DFT results

compound  space group  case  functional  remark  result
La12PdAuIn4  P-62m  -2.25% biaxial strain in the (0001) plane  HSE  doubtful  energy relative to the unstrained cell 5.839 meV/atom
Mn$_{3}$Sn$_{2}$  Pnma  shear strain of +5.4% between the [100] and [010] directions  r²SCAN  doubtful  energy relative to the unstrained cell 10.05 meV/atom; shear stress 3.201 GPa
As$_{2}$BaZn$_{2}$  P$\bar{3}$m1  (0001) in-plane biaxial strain of +2%, no out-of-plane cell relaxation  GGA-PBEsol  -  energy relative to the unstrained cell 6.965 meV/atom; mean in-plane stress, positive in tension 2.420 GPa
C18H18Cl2N2O2  P-1  -2% biaxial strain in the (010) plane  rVV10  -  energy relative to the unstrained cell 0.511 meV/atom; mean in-plane stress, positive in tension -0.437 GPa
GeSbTe$_{3}$  R3m  (0001) in-plane biaxial strain of +3%  r²SCAN+rVV10  doubtful  energy relative to the unstrained cell 13.00 meV/atom
Al$_{2}$Cu$_{4}$InS$_{4}$ScSe$_{4}$  C2  (100) in-plane biaxial strain of +2%  CHGNet 0.3.0 (machine-learned potential)  -  energy relative to the unstrained cell 2.816 meV/atom; mean in-plane stress, positive in tension 1.070 GPa
NiP$_{3}$Rh$_{4}$Sr$_{2}$  P$\bar{4}$m2  (100) in-plane biaxial strain of -1%  SevenNet-0 (machine-learned potential)  -  energy relative to the unstrained cell 1.466 meV/atom; mean in-plane stress, positive in tension -1.429 GPa
CdHg4Se5  I-4  -4.5% biaxial strain in the (001) plane  r²SCAN  -  energy relative to the unstrained cell 15.43 meV/atom; mean in-plane stress, positive in tension -1.895 GPa
B20 GeRu  P2$_{1}$3  uniaxial strain ∥ [001]: +0.75%  LDA  -  energy relative to the unstrained cell 0.356 meV/atom; uniaxial stress, positive in tension 1.124 GPa
In3Ga4SbAs6  R3m  +1% biaxial strain in the (0001) plane  GGA-PBEsol  -  energy relative to the unstrained cell 1.843 meV/atom; mean in-plane stress, positive in tension 1.190 GPa
Al$_{6}$Co$_{4}$NiRh  Imm2  +1% strain along the [001] axis, no transverse cell relaxation  PET-OMat-S (machine-learned potential)  -  energy relative to the unstrained cell 1.144 meV/atom; uniaxial stress, positive in tension 2.999 GPa
Cd$_{3}$MgTe$_{4}$  I$\bar{4}$2m  (110) in-plane biaxial strain of -1.5%  PET-OMat-S (machine-learned potential)  -  energy relative to the unstrained cell 2.778 meV/atom; mean in-plane stress, positive in tension -0.852 GPa
InAl6P7  R3m  +1% uniaxial strain along [11-20]  SevenNet-l3i5 (machine-learned potential)  -  energy relative to the unstrained cell 0.700 meV/atom; uniaxial stress, positive in tension 1.042 GPa
HfZrNi2Au  Cmmm  +2% biaxial strain in the (001) plane  GGA-PBEsol  -  energy relative to the unstrained cell 8.909 meV/atom; mean in-plane stress, positive in tension 4.257 GPa
Se$_{3}$Sn$_{4}$Te  -  atomically thin sheet, biaxial strain ε$_{∥}$ = +0.75%  MACE-MPA-0 (machine-learned potential)  -  energy relative to the unstrained cell 0.809 meV/atom; mean in-plane stress, positive in tension 0.350 N/m
Cu$_{2}$SnTe$_{3}$  Imm2  (010) in-plane biaxial strain of +0.5%  HSE  -  energy relative to the unstrained cell 0.436 meV/atom; mean in-plane stress, positive in tension 0.473 GPa
NbO$_{11}$PbTaV$_{2}$  R3m  (0001) in-plane biaxial strain of +2%, no out-of-plane cell relaxation  r²SCAN  -  energy relative to the unstrained cell 7.898 meV/atom; mean in-plane stress, positive in tension 4.371 GPa
nickel diselenide  C2/m  (001) in-plane biaxial strain of +1.2%  PET-OMAD-S (machine-learned potential)  -  energy relative to the unstrained cell 2.118 meV/atom; mean in-plane stress, positive in tension 1.641 GPa
Al$_{2}$PbRb$_{2}$Sn  P4mm  shear strain of +6.75% between the [110] and [001] directions  MACE-MPA-0 (machine-learned potential)  -  energy relative to the unstrained cell 4.526 meV/atom; shear stress 0.644 GPa
B$_{4}$Fe$_{2}$Mo  Immm  (001) in-plane biaxial strain of +2%, no out-of-plane cell relaxation  MACE-MPA-0 (machine-learned potential)  -  energy relative to the unstrained cell 12.99 meV/atom; mean in-plane stress, positive in tension 11.87 GPa
InGaO3  Cmc21  +1% biaxial strain in the (010) plane  SevenNet-l3i5+D3(BJ) (machine-learned potential)  -  energy relative to the unstrained cell 1.861 meV/atom; mean in-plane stress, positive in tension 2.323 GPa
B$_{2}$NSb  -  atomically thin sheet, biaxial strain ε$_{∥}$ = +1.5%  PET-MAD-S 1.6 (machine-learned potential)  -  energy relative to the unstrained cell 4.599 meV/atom; mean in-plane stress, positive in tension 1.471 N/m
trilead tetraoxide  P4$_{2}$/mbc  (100) in-plane biaxial strain of +1%  GGA-PBEsol  -  energy relative to the unstrained cell 0.375 meV/atom; mean in-plane stress, positive in tension 0.415 GPa
AlB2-type titanium diboride  P6/mmm  shear strain of +3.38% between the [1$\bar{1}$00] and [11$\bar{2}$0] directions  SevenNet-0 (machine-learned potential)  -  energy relative to the unstrained cell 3.955 meV/atom; shear stress 4.373 GPa
hafnium(III) nitride  P$\bar{6}$2m  (0001) in-plane biaxial strain of -3%  SOGGA  -  energy relative to the unstrained cell 36.30 meV/atom; mean in-plane stress, positive in tension -15.77 GPa
InSe  C2/m  -1.5% biaxial strain in the (100) plane, other dimensions held  PET-MAD-S 1.6+D3(BJ) (machine-learned potential)  doubtful: it relaxed to a cell whose proportions differ from the given one's by over 8%  energy relative to the unstrained cell 3.078 meV/atom; mean in-plane stress, positive in tension -1.262 GPa
MnGa4  Im-3m  +2% biaxial strain in the (110) plane  GGA-PBEsol  not the ground state  energy relative to the unstrained cell 8.674 meV/atom; mean in-plane stress, positive in tension 3.976 GPa
AgAuPd$_{2}$Sn$_{4}$  P$\bar{3}$m1  uniaxial strain ∥ [0001]: +1%  HSE12  doubtful  energy relative to the unstrained cell 0.773 meV/atom
CdHgSSe  Ima2  (001) in-plane biaxial strain of +1%  Stillinger-Weber (force field)  -  energy relative to the unstrained cell 1.440 meV/atom; mean in-plane stress, positive in tension 0.865 GPa
MgPb$_{4}$SSe$_{4}$  I4/m  (001) in-plane biaxial strain of +0.5%  PET-OMAD-S (machine-learned potential)  -  energy relative to the unstrained cell 0.554 meV/atom; mean in-plane stress, positive in tension 0.660 GPa
A15 AlV$_{3}$  -  (001) in-plane biaxial strain of +1.5%  SevenNet-l3i5 (machine-learned potential)  -  energy relative to the unstrained cell -13.65 meV/atom; mean in-plane stress, positive in tension -2.741 GPa
TiSi3O8  P2/m  +1.5% biaxial strain in the (001) plane  SevenNet-0 (machine-learned potential)  -  energy relative to the unstrained cell 5.713 meV/atom; mean in-plane stress, positive in tension 7.000 GPa